According to r2SCAN, O as a dilute alloying solute in hexagonal Tc3C2 (P-6m2) has a heat of solution of O on C's site of -1.33 eV, a heat of solution of O on C's site at saturation of 1.11 eV and a change of volume by one atom of O on C's site of 0.2 Å³.